DFT results

| crystal | symmetry | theory | formation energy [eV per atom] |
|---|---|---|---|
| ZrTa2Ru6In3 | Cmmm | r2SCAN meta-GGA | -0.4 |